First-principles data

O-doped Mo Σ3(111) GB (substitution at the open site, 2-fold cell) by r²SCAN (our DFT code, on a learned potential's structure, mesh ang: 32) -> segregation energy per point defect -2.08 eV, grain boundary energy per unit area 1.11 J/m2
Σ5(210) grain boundary in Cu with S at interstitial site 1 (2-fold supercell) by PET-MAD (a learned potential) -> segregation energy per point defect -0.8 eV, GB excess volume 0.784 Å
W Σ19(116) GB with Cl_W at the loose site by r²SCAN (our DFT code, on a learned potential's structure, mesh ang: 24, spin orbit: True) -> segregation energy per point defect -3.32 eV
Σ19(116) grain boundary in Mo with S at interstitial site 1, O at interstitial site 2 and substitutional O at the tight site by r²SCAN -> segregation energy per point defect -2.38 eV, GB excess volume 1.15 Å, area-specific resistance 1.506 fΩ m²
Ir Σ7(123) GB with Si and C interstitials at sites 2 and 3 respectively by r²SCAN -> segregation energy per point defect -0.96 eV, GB excess volume 0.994 Å
Σ13(510) grain boundary in Mo with vacancies at both the loose site and the tight site by r²SCAN (our DFT code, on a learned potential's structure, grain ang: 18, mesh ang: 32, relaxed ang: 12) -> segregation energy per point defect -3.10 eV, grain boundary energy per unit area 1.956 J/m2
Mo Σ5(310) GB with two S interstitials (sites 1 and 3) by HSE06 (our DFT code, on a learned potential's structure, mesh ang: 24) -> segregation energy per point defect -2.65 eV
P-decorated (101̄2) grain boundary of Ru (interstitial site no. 2) by r²SCAN (VASP, on a learned potential's structure, cutoff ev: 450, mesh ang: 32, semicore: True) -> segregation energy per point defect -1.11 eV